Sc<sub>2</sub>Au<sub>3</sub>Ag (space group P4mm) | GGA-PBEsol | volume: 17.9 A^3/atom
Ge<sub>4</sub>SnSi<sub>2</sub>C (space group Pm) | GGA-PBEsol | volume: 20.0 A^3/atom
Sc<sub>3</sub>AsS<sub>2</sub> (space group C2/m) | r²SCAN+rVV10 | volume: 18.4 A^3/atom
In<sub>3</sub>N<sub>2</sub> (space group C2/m) | SCAN+rVV10 | volume: 15.1 A^3/atom